First-principles data

Crystal  Symmetry  Case  Method  Remark  Result
SiO2 glass of ordinary density modelled by the bond-switching method  -  reaction Si-O + HCl → Si-Cl + H-O of one molecule with one Si-O bond, at a typical Si–O–Si linkage of 146°, breaking bond 1.61 Å, target Si bonded to 4 O, leaving O to 2 Si  r2SCAN+rVV10  the glass is a bond-switching model; the attacked bond doesn't fully break  zero-point energy (ZPE) contribution to the transition state energy, referenced to the isolated molecule and the empty glass 0.09 eV; zero-point energy correction to the reaction energy (relative to the free gas and the empty glass) 0.15 eV
the reaction Al(N(CH3)2)F2* → Al(N(CH3)2)F* + F* on Al-terminated NiAl(100)  -  -  harmonic transition-state theory on RPBE//rev-vdW-DF2  -  log10 of the forward rate constant in s⁻¹ at 200 °C 8.6; log10 of the forward rate constant in s⁻¹ at 300 °C 9.4; log10 of the forward rate constant in s⁻¹ at 400 °C 9.9; log₁₀(k_−1/s⁻¹), reverse step, per site with θ = 1 for each reacting adsorbate, T = 300 °C 7.9; base-10 logarithm of the reactive sticking coefficient at 300 °C 0.0
Mg_3 cluster on monolayer MoSe2  -  most stable configuration found, no reaction with the surface  rev-vdW-DF2  the same calculation in r2SCAN+rVV10 missed its lab check  per-atom dissociation energy of the supported cluster into isolated adatoms 0.24 eV; energy to remove one atom from the cluster as an isolated adatom 0.46 eV; E_f/atom, referenced to the bulk metal 0.77 eV; Eb/n relative to isolated gas-phase atoms (positive = bound) 0.60 eV
beta-Si3N4  P6_3/m, #176  pair made of a P dopant on a Si site and O at an interstitial site, total magnetic moment 1 μB for q = -2 and 0 μB for q = -3, metastable configuration at q = -3  r2SCAN meta-GGA  one charge is never the lowest (negative U); such energies were too low in their lab check  E_opt (vertical), electron photoionization to the conduction band from charge -3 2.64 eV; vertical emission energy for radiative hole capture at charge state -3 2.35 eV